First-principles data

At the VASP (PBE) level, a cation-initiated InP-on-GaInAs2 heterostructure containing Si–Si atom pairs, with the substrate under +0.25% strain (remark: positive if it keeps its carrier in the second material) shows a valence band offset of 0.872 eV and a conduction band offset of -0.0358 eV.

According to our DFT code (PBE), GaInAsSb on InAs at −0.5% strain, cation first (remark: positive if it keeps its carrier in the second material) has a valence band offset of -0.298 eV and a conduction band offset of 0.172 eV.